InGaAlS₃ (Cm) was studied in PET-OMat-S+D3(BJ) (machine-learned potential), where its E_form equals -0.72 eV per atom.

Within r²SCAN, Ir₅NiSe₈ (F-43m) is found to have an E_form of -0.27 eV per atom.